First-principles data

* RuPt (P4/mmm): GGA-PBEsol density of electronic states g(E) within roughly 0.2 eV on either side of the Fermi level 1.348 states/eV per atom, average Fermi velocity 4.943 10⁵ m/s